LAK on r2SCAN geometries run on InGaZnO4 (amorphous, low density, 5.53 g/cm³), In atom (neighbours O at 2.10, 2.10, 2.13, 2.18 and 2.21 Å; nearest metal Ga at 2.91 Å; 4.75 Å from the defect) at an O vacancy (charge +1; the missing O was bonded to 2 In and 1 Ga; nearest metals In at 2.0 Å, Ga at 2.0 Å, In at 2.7 Å, Ga at 2.9 Å and Zn at 3.3 Å) (remark: not checked against measurements; a learned potential made the glass; the isotropic part lacks core polarization; this form is never the stable one in HSE06) finished: isotropic ¹¹⁵In hyperfine coupling = 75.9 MHz, principal ¹¹⁵In hyperfine value (smallest in size) = 72.5 MHz, principal ¹¹⁵In hyperfine value (middle in size) = 72.7 MHz, principal ¹¹⁵In hyperfine value (largest in size) = 82.5 MHz
HSE06 on r2SCAN geometries run on non-crystalline In–Ga–Zn oxide with [In]:[Ga]:[Zn] = 1:1:2, In atom (neighbours O at 2.07, 2.12, 2.12, 2.18 and 2.18 Å; nearest metal Zn at 2.91 Å; 4.66 Å from the defect) at an O vacancy holding one H (charge 0; as H on metal; the missing O was bonded to 1 Ga and 3 Zn; nearest metals Zn at 1.8 Å, Ga at 1.8 Å, Zn at 2.9 Å, Zn at 3.4 Å and Zn at 3.4 Å) (remark: not checked against measurements; a learned potential made the glass; this method's Ga and In couplings were 30 to 70% too small in two measured radicals; the isotropic part lacks core polarization; this form is never the stable one in HSE06) finished: isotropic ¹¹⁵In hyperfine coupling = 41.2 MHz, principal ¹¹⁵In hyperfine value (smallest in size) = 38.5 MHz, principal ¹¹⁵In hyperfine value (middle in size) = 39.0 MHz, principal ¹¹⁵In hyperfine value (largest in size) = 46.1 MHz
LAK on r2SCAN geometries run on a-InZnO (In:Zn = 2:1), In atom (neighbours O at 2.07, 2.13, 2.21 and 2.22 Å; nearest metal Zn at 3.24 Å; 2.04 Å from the defect) with the most spin in its sphere at an O vacancy (charge +1; the missing O was bonded to 4 In; nearest metals In at 2.0 Å, In at 2.3 Å, In at 2.4 Å, In at 2.8 Å and Zn at 3.7 Å) (remark: not checked against measurements; a learned potential made the glass; the structure isn't a minimum in HSE06; it may ionize in a larger cell; the isotropic part lacks core polarization; this form is never the stable one in HSE06) finished: isotropic ¹¹⁵In hyperfine coupling = 4060 MHz, principal ¹¹⁵In hyperfine value (smallest in size) = 3958 MHz, principal ¹¹⁵In hyperfine value (middle in size) = 3960 MHz, principal ¹¹⁵In hyperfine value (largest in size) = 4261 MHz
HSE06 on r2SCAN geometries run on amorphous In-Ga-Zn oxide (In:Ga:Zn = 5:1:6), In atom (neighbours O at 2.04, 2.05, 2.07 and 2.17 Å; nearest metal Zn at 2.92 Å; 2.27 Å from the defect) at an O vacancy (charge +1; the missing O was bonded to 1 In and 2 Zn; nearest metals Zn at 1.9 Å, Zn at 1.9 Å, In at 2.3 Å, Zn at 2.8 Å and Zn at 3.1 Å) (remark: not checked against measurements; a learned potential made the glass; it may ionize in a larger cell; this method's Ga and In couplings were 30 to 70% too small in two measured radicals; the isotropic part lacks core polarization; this form is never the stable one in HSE06) finished: isotropic ¹¹⁵In hyperfine coupling = 219 MHz, principal ¹¹⁵In hyperfine value (smallest in size) = 205 MHz, principal ¹¹⁵In hyperfine value (middle in size) = 207 MHz, principal ¹¹⁵In hyperfine value (largest in size) = 245 MHz
r2SCAN run on amorphous In-Ga-Zn oxide (In:Ga:Zn = 4:1:1), In atom (neighbours O at 2.04, 2.08, 2.15, 2.17 and 2.19 Å; nearest metal Ga at 2.99 Å; 4.38 Å from the defect) at an O vacancy holding one H (charge 0; as H on metal; the missing O was bonded to 2 In, 1 Ga and 1 Zn; nearest metals Zn at 1.9 Å, In at 1.9 Å, Zn at 2.7 Å, In at 2.7 Å and In at 3.5 Å) (remark: not checked against measurements; a learned potential made the glass; it may ionize in a larger cell; this method's Ga and In couplings were 30 to 70% too small in two measured radicals; the isotropic part lacks core polarization; this form is never the stable one in HSE06) finished: isotropic ¹¹⁵In hyperfine coupling = 67.7 MHz, principal ¹¹⁵In hyperfine value (smallest in size) = 66.4 MHz, principal ¹¹⁵In hyperfine value (middle in size) = 66.6 MHz, principal ¹¹⁵In hyperfine value (largest in size) = 70.1 MHz
LAK on r2SCAN geometries run on amorphous In-Ga-Zn oxide (In:Ga:Zn = 2:1:3), In atom (neighbours O at 2.11, 2.13, 2.16, 2.19 and 2.19 Å; nearest metal Zn at 2.93 Å; 2.36 Å from the defect) at an O vacancy (charge +1; the missing O was bonded to 2 In and 2 Zn; nearest metals In at 1.9 Å, Zn at 2.1 Å, In at 2.4 Å, Zn at 2.5 Å and Zn at 3.5 Å) (remark: not checked against measurements; a learned potential made the glass; the isotropic part lacks core polarization; this form is never the stable one in HSE06) finished: isotropic ¹¹⁵In hyperfine coupling = 28.0 MHz, principal ¹¹⁵In hyperfine value (smallest in size) = 21.0 MHz, principal ¹¹⁵In hyperfine value (middle in size) = 23.0 MHz, principal ¹¹⁵In hyperfine value (largest in size) = 40.1 MHz
r2SCAN run on non-crystalline In–Ga–Zn oxide with [In]:[Ga]:[Zn] = 5:1:3, In atom (neighbours O at 2.08, 2.12, 2.14, 2.16 and 2.20 Å; nearest metal Zn at 3.10 Å; 2.26 Å from the defect) at an O vacancy (charge +1; the missing O was bonded to 1 In, 1 Ga and 1 Zn; nearest metals Ga at 1.6 Å, Zn at 1.7 Å, In at 2.3 Å, Zn at 3.4 Å and In at 3.5 Å) (remark: not checked against measurements; a learned potential made the glass; it may ionize in a larger cell; this method's Ga and In couplings were 30 to 70% too small in two measured radicals; the isotropic part lacks core polarization; this form is never the stable one in HSE06) finished: isotropic ¹¹⁵In hyperfine coupling = -36.2 MHz, principal ¹¹⁵In hyperfine value (smallest in size) = -30.3 MHz, principal ¹¹⁵In hyperfine value (middle in size) = -38.4 MHz, principal ¹¹⁵In hyperfine value (largest in size) = -39.9 MHz
r2SCAN run on a-InZnO (In:Zn = 1:2), In atom (neighbours O at 2.08, 2.09, 2.11, 2.17 and 2.20 Å; nearest metal Zn at 3.05 Å; 4.82 Å from the defect) at an O vacancy (charge +1; the missing O was bonded to 2 In and 2 Zn; nearest metals In at 2.0 Å, Zn at 2.3 Å, Zn at 2.5 Å, In at 2.7 Å and Zn at 3.2 Å) (remark: not checked against measurements; a learned potential made the glass; it may ionize in a larger cell; this method's Ga and In couplings were 30 to 70% too small in two measured radicals; the isotropic part lacks core polarization; this form is never the stable one in HSE06) finished: isotropic ¹¹⁵In hyperfine coupling = 51.3 MHz, principal ¹¹⁵In hyperfine value (smallest in size) = 50.0 MHz, principal ¹¹⁵In hyperfine value (middle in size) = 50.2 MHz, principal ¹¹⁵In hyperfine value (largest in size) = 53.6 MHz
HSE06 on r2SCAN geometries run on non-crystalline In–Ga–Zn oxide with [In]:[Ga]:[Zn] = 2:1:2, In atom (neighbours O at 2.14, 2.21, 2.24, 2.26 and 2.26 Å; nearest metal Zn at 2.95 Å; 4.81 Å from the defect) at an O vacancy holding one H (charge 0; as H on metal; the missing O was bonded to 3 In and 1 Ga; nearest metals Ga at 1.8 Å, In at 2.4 Å, In at 2.5 Å, In at 2.6 Å and Ga at 3.4 Å) (remark: not checked against measurements; a learned potential made the glass; it may ionize in a larger cell; this method's Ga and In couplings were 30 to 70% too small in two measured radicals; the isotropic part lacks core polarization; this form is never the stable one in HSE06) finished: isotropic ¹¹⁵In hyperfine coupling = 36.5 MHz, principal ¹¹⁵In hyperfine value (smallest in size) = 35.7 MHz, principal ¹¹⁵In hyperfine value (middle in size) = 35.9 MHz, principal ¹¹⁵In hyperfine value (largest in size) = 37.8 MHz
HSE06 on r2SCAN geometries run on amorphous In-Ga-Zn oxide (In:Ga:Zn = 1:4:1), In atom (neighbours O at 2.04, 2.08, 2.09, 2.13 and 2.16 Å; nearest metal Ga at 2.89 Å; 4.88 Å from the defect) at an O vacancy (charge +1; the missing O was bonded to 1 In, 1 Ga and 1 Zn; nearest metals Ga at 1.7 Å, In at 2.0 Å, Zn at 2.5 Å, Ga at 3.2 Å and Ga at 3.5 Å) (remark: not checked against measurements; a learned potential made the glass; this method's Ga and In couplings were 30 to 70% too small in two measured radicals; the isotropic part lacks core polarization; this form is never the stable one in HSE06) finished: isotropic ¹¹⁵In hyperfine coupling = 46.4 MHz, principal ¹¹⁵In hyperfine value (smallest in size) = 44.2 MHz, principal ¹¹⁵In hyperfine value (middle in size) = 44.7 MHz, principal ¹¹⁵In hyperfine value (largest in size) = 50.3 MHz
HSE06 on r2SCAN geometries run on non-crystalline In–Ga–Zn oxide with [In]:[Ga]:[Zn] = 1:2:1, In atom (neighbours O at 2.07, 2.11, 2.21, 2.23 and 2.28 Å; nearest metal Ga at 2.98 Å; 3.61 Å from the defect) at an O vacancy holding one H (charge 0; as H on metal; the missing O was bonded to 1 In and 2 Ga; nearest metals Ga at 1.9 Å, In at 2.6 Å, Ga at 2.7 Å, In at 3.0 Å and In at 3.6 Å) (remark: not checked against measurements; a learned potential made the glass; this method's Ga and In couplings were 30 to 70% too small in two measured radicals; the isotropic part lacks core polarization; this form is never the stable one in HSE06) finished: isotropic ¹¹⁵In hyperfine coupling = 39.1 MHz, principal ¹¹⁵In hyperfine value (smallest in size) = 36.5 MHz, principal ¹¹⁵In hyperfine value (middle in size) = 37.6 MHz, principal ¹¹⁵In hyperfine value (largest in size) = 43.1 MHz
r2SCAN run on a-InGaO (In:Ga = 1:2), In atom (neighbours O at 2.04, 2.13, 2.13, 2.15 and 2.16 Å; nearest metal Ga at 3.01 Å; 4.63 Å from the defect) at an O vacancy (charge +1; the missing O was bonded to 3 Ga; nearest metals Ga at 1.8 Å, Ga at 2.0 Å, Ga at 2.2 Å, In at 3.3 Å and Ga at 3.4 Å) (remark: not checked against measurements; a learned potential made the glass; this method's Ga and In couplings were 30 to 70% too small in two measured radicals; the isotropic part lacks core polarization; this form is never the stable one in HSE06) finished: isotropic ¹¹⁵In hyperfine coupling = 78.6 MHz, principal ¹¹⁵In hyperfine value (smallest in size) = 76.2 MHz, principal ¹¹⁵In hyperfine value (middle in size) = 76.5 MHz, principal ¹¹⁵In hyperfine value (largest in size) = 83.2 MHz
HSE06 on r2SCAN geometries run on amorphous In-Ga-Zn oxide (In:Ga:Zn = 3:2:1), In atom (neighbours O at 2.13, 2.17, 2.23, 2.25, 2.27 and 2.29 Å; nearest metal Ga at 3.16 Å; 5.07 Å from the defect) at an O vacancy (charge +1; the missing O was bonded to 1 In, 2 Ga and 1 Zn; nearest metals In at 2.0 Å, Ga at 2.0 Å, Zn at 2.5 Å, Ga at 2.5 Å and Ga at 3.5 Å) (remark: not checked against measurements; a learned potential made the glass; this method's Ga and In couplings were 30 to 70% too small in two measured radicals; the isotropic part lacks core polarization; this form is never the stable one in HSE06) finished: isotropic ¹¹⁵In hyperfine coupling = 30.5 MHz, principal ¹¹⁵In hyperfine value (smallest in size) = 29.4 MHz, principal ¹¹⁵In hyperfine value (middle in size) = 29.7 MHz, principal ¹¹⁵In hyperfine value (largest in size) = 32.5 MHz
r2SCAN run on non-crystalline In–Ga–Zn oxide with [In]:[Ga]:[Zn] = 1:1:4, In atom (neighbours O at 2.11, 2.18, 2.21, 2.21, 2.22 and 2.53 Å; nearest metal Zn at 2.91 Å; 3.64 Å from the defect) at an O vacancy holding one H (charge 0; as H on metal; the missing O was bonded to 2 In and 2 Zn; nearest metals In at 1.9 Å, In at 2.2 Å, Zn at 2.3 Å, Zn at 2.5 Å and In at 3.5 Å) (remark: not checked against measurements; a learned potential made the glass; it may ionize in a larger cell; this method's Ga and In couplings were 30 to 70% too small in two measured radicals; the isotropic part lacks core polarization; this form is never the stable one in HSE06) finished: isotropic ¹¹⁵In hyperfine coupling = 43.3 MHz, principal ¹¹⁵In hyperfine value (smallest in size) = 41.9 MHz, principal ¹¹⁵In hyperfine value (middle in size) = 42.4 MHz, principal ¹¹⁵In hyperfine value (largest in size) = 45.7 MHz
HSE06 on r2SCAN geometries run on non-crystalline In–Ga–Zn oxide with [In]:[Ga]:[Zn] = 4:2:3, In atom (neighbours O at 2.09, 2.12, 2.14, 2.21 and 2.42 Å; nearest metal In at 3.07 Å; 4.55 Å from the defect) at an O vacancy (charge +1; the missing O was bonded to 4 In; nearest metals In at 2.2 Å, In at 2.3 Å, In at 2.4 Å, In at 2.5 Å and In at 3.2 Å) (remark: not checked against measurements; a learned potential made the glass; it may ionize in a larger cell; this method's Ga and In couplings were 30 to 70% too small in two measured radicals; the isotropic part lacks core polarization; this form is never the stable one in HSE06) finished: isotropic ¹¹⁵In hyperfine coupling = 344 MHz, principal ¹¹⁵In hyperfine value (smallest in size) = 341 MHz, principal ¹¹⁵In hyperfine value (middle in size) = 341 MHz, principal ¹¹⁵In hyperfine value (largest in size) = 350 MHz
r2SCAN run on non-crystalline In–Ga–Zn oxide with [In]:[Ga]:[Zn] = 3:1:2, In atom (neighbours O at 2.05, 2.13 and 2.18 Å; nearest metal Zn at 2.91 Å; 1.82 Å from the defect) with the most spin in its sphere at an O vacancy (charge +1; the missing O was bonded to 1 In, 2 Ga and 1 Zn; nearest metals In at 1.8 Å, Ga at 2.1 Å, Zn at 2.1 Å, Ga at 2.2 Å and In at 3.8 Å) (remark: not checked against measurements; a learned potential made the glass; it may ionize in a larger cell; this method's Ga and In couplings were 30 to 70% too small in two measured radicals; the isotropic part lacks core polarization; this form is never the stable one in HSE06) finished: isotropic ¹¹⁵In hyperfine coupling = 5166 MHz, principal ¹¹⁵In hyperfine value (smallest in size) = 5087 MHz, principal ¹¹⁵In hyperfine value (middle in size) = 5089 MHz, principal ¹¹⁵In hyperfine value (largest in size) = 5323 MHz
HSE06 on r2SCAN geometries run on amorphous In-Ga-Zn oxide (In:Ga:Zn = 1:3:6), In atom (neighbours O at 2.06, 2.11, 2.13, 2.18 and 2.22 Å; nearest metal Zn at 2.99 Å; 3.53 Å from the defect) at an O vacancy (charge +1; the missing O was bonded to 3 In and 1 Zn; nearest metals In at 2.3 Å, Zn at 2.5 Å, In at 2.5 Å, In at 2.6 Å and In at 3.0 Å) (remark: not checked against measurements; a learned potential made the glass; it may ionize in a larger cell; this method's Ga and In couplings were 30 to 70% too small in two measured radicals; the isotropic part lacks core polarization; this form is never the stable one in HSE06) finished: isotropic ¹¹⁵In hyperfine coupling = 113 MHz, principal ¹¹⁵In hyperfine value (smallest in size) = 111 MHz, principal ¹¹⁵In hyperfine value (middle in size) = 112 MHz, principal ¹¹⁵In hyperfine value (largest in size) = 116 MHz
HSE06 on r2SCAN geometries run on a-InZnO (In:Zn = 5:1), In atom (neighbours O at 2.10, 2.15, 2.16, 2.26 and 2.50 Å; H at 2.10 Å; nearest metal Zn at 3.22 Å; 2.1 Å from the defect) at an O vacancy holding two H (charge +1; as two H on metals; the missing O was bonded to 4 In and 1 Zn; nearest metals Zn at 1.9 Å, In at 2.4 Å, In at 2.6 Å, In at 2.8 Å and In at 2.8 Å) (remark: a learned potential made the glass; the structure isn't a minimum in HSE06; this method's Ga and In couplings were 30 to 70% too small in two measured radicals; the isotropic part lacks core polarization; this form is never the stable one in HSE06) finished: isotropic ¹¹⁵In hyperfine coupling = -167 MHz, principal ¹¹⁵In hyperfine value (smallest in size) = -133 MHz, principal ¹¹⁵In hyperfine value (middle in size) = -182 MHz, principal ¹¹⁵In hyperfine value (largest in size) = -188 MHz
LAK on r2SCAN geometries run on amorphous In-Ga oxide (In:Ga = 1:1), In atom (neighbours O at 2.04, 2.11, 2.18, 2.28 and 2.39 Å; H at 1.95 Å; nearest metal Ga at 2.95 Å; 1.95 Å from the defect) at interstitial H (charge 0; as H on metal; nearest metals In at 1.9 Å, Ga at 2.3 Å, In at 2.5 Å, Ga at 2.9 Å and In at 3.1 Å) (remark: a learned potential made the glass; the structure isn't a minimum in HSE06; the isotropic part lacks core polarization; this form is never the stable one in HSE06) finished: isotropic ¹¹⁵In hyperfine coupling = -354 MHz, principal ¹¹⁵In hyperfine value (smallest in size) = -285 MHz, principal ¹¹⁵In hyperfine value (middle in size) = -386 MHz, principal ¹¹⁵In hyperfine value (largest in size) = -393 MHz
LAK on r2SCAN geometries run on amorphous In-Ga oxide (In:Ga = 1:5), In atom (neighbours O at 2.09, 2.13, 2.16 and 2.20 Å; nearest metal Ga at 3.25 Å; 1.96 Å from the defect) with the most spin in its sphere at an O vacancy (charge +1; the missing O was bonded to 1 In and 2 Ga; nearest metals Ga at 1.8 Å, In at 2.0 Å, Ga at 2.5 Å, Ga at 3.4 Å and Ga at 3.5 Å) (remark: not checked against measurements; a learned potential made the glass; the isotropic part lacks core polarization) finished: isotropic ¹¹⁵In hyperfine coupling = 3768 MHz, principal ¹¹⁵In hyperfine value (smallest in size) = 3698 MHz, principal ¹¹⁵In hyperfine value (middle in size) = 3701 MHz, principal ¹¹⁵In hyperfine value (largest in size) = 3906 MHz
LAK on r2SCAN geometries run on a-InZnO (In:Zn = 1:3), In atom (neighbours O at 2.10, 2.15, 2.15, 2.16 and 2.22 Å; nearest metal Zn at 2.99 Å; 4.89 Å from the defect) at an O vacancy (charge +1; the missing O was bonded to 1 In and 3 Zn; nearest metals Zn at 2.0 Å, Zn at 2.2 Å, In at 2.4 Å, Zn at 2.8 Å and Zn at 3.4 Å) (remark: not checked against measurements; a learned potential made the glass; it may ionize in a larger cell; the isotropic part lacks core polarization; this form is never the stable one in HSE06) finished: isotropic ¹¹⁵In hyperfine coupling = 50.2 MHz, principal ¹¹⁵In hyperfine value (smallest in size) = 50.0 MHz, principal ¹¹⁵In hyperfine value (middle in size) = 50.1 MHz, principal ¹¹⁵In hyperfine value (largest in size) = 50.6 MHz
LAK on r2SCAN geometries run on non-crystalline In–Ga–Zn oxide with [In]:[Ga]:[Zn] = 2:3:1, In atom (neighbours O at 2.08, 2.09, 2.14 and 2.31 Å; H at 2.07 Å; nearest metal Ga at 2.95 Å; 1.93 Å from the defect) at an O vacancy holding one H (charge 0; as H on metal; the missing O was bonded to 1 In and 2 Ga; nearest metals Ga at 1.9 Å, In at 1.9 Å, Ga at 2.1 Å, Ga at 3.1 Å and Ga at 3.6 Å) (remark: not checked against measurements; a learned potential made the glass; the isotropic part lacks core polarization; this form is never the stable one in HSE06) finished: isotropic ¹¹⁵In hyperfine coupling = 1193 MHz, principal ¹¹⁵In hyperfine value (smallest in size) = 1152 MHz, principal ¹¹⁵In hyperfine value (middle in size) = 1158 MHz, principal ¹¹⁵In hyperfine value (largest in size) = 1269 MHz
r2SCAN run on a-InZnO (In:Zn = 1:1), In atom (neighbours O at 2.08, 2.11, 2.16, 2.21, 2.23 and 2.51 Å; nearest metal Zn at 3.00 Å; 3.27 Å from the defect) at interstitial H (charge 0; as H on metal; nearest metals Zn at 1.8 Å, Zn at 1.8 Å, In at 2.9 Å, In at 3.0 Å and Zn at 3.2 Å) (remark: a learned potential made the glass; the structure isn't a minimum in HSE06; this method's Ga and In couplings were 30 to 70% too small in two measured radicals; the isotropic part lacks core polarization; this form is never the stable one in HSE06) finished: isotropic ¹¹⁵In hyperfine coupling = -39.7 MHz, principal ¹¹⁵In hyperfine value (smallest in size) = -39.0 MHz, principal ¹¹⁵In hyperfine value (middle in size) = -39.6 MHz, principal ¹¹⁵In hyperfine value (largest in size) = -40.5 MHz
r2SCAN run on amorphous In-Ga oxide (In:Ga = 3:1), In atom (neighbours O at 2.01, 2.05, 2.10 and 2.18 Å; nearest metal In at 3.25 Å; 2.27 Å from the defect) at an O vacancy (charge +1; the missing O was bonded to 4 In; nearest metals In at 2.2 Å, In at 2.3 Å, In at 2.3 Å, In at 2.4 Å and In at 3.6 Å) (remark: not checked against measurements; a learned potential made the glass; it may ionize in a larger cell; this method's Ga and In couplings were 30 to 70% too small in two measured radicals; the isotropic part lacks core polarization; this form is never the stable one in HSE06) finished: isotropic ¹¹⁵In hyperfine coupling = 450 MHz, principal ¹¹⁵In hyperfine value (smallest in size) = 429 MHz, principal ¹¹⁵In hyperfine value (middle in size) = 432 MHz, principal ¹¹⁵In hyperfine value (largest in size) = 488 MHz
r2SCAN run on amorphous In-Ga oxide (In:Ga = 2:1), In atom (neighbours O at 2.12, 2.12, 2.13, 2.21 and 2.21 Å; nearest metal In at 3.15 Å; 2.12 Å from the defect) at an O vacancy (charge +1; the missing O was bonded to 2 In and 1 Ga; nearest metals In at 1.8 Å, In at 2.1 Å, Ga at 2.6 Å, Ga at 3.2 Å and Ga at 3.4 Å) (remark: not checked against measurements; a learned potential made the glass; this method's Ga and In couplings were 30 to 70% too small in two measured radicals; the isotropic part lacks core polarization; this form is never the stable one in HSE06) finished: isotropic ¹¹⁵In hyperfine coupling = 411 MHz, principal ¹¹⁵In hyperfine value (smallest in size) = 378 MHz, principal ¹¹⁵In hyperfine value (middle in size) = 382 MHz, principal ¹¹⁵In hyperfine value (largest in size) = 473 MHz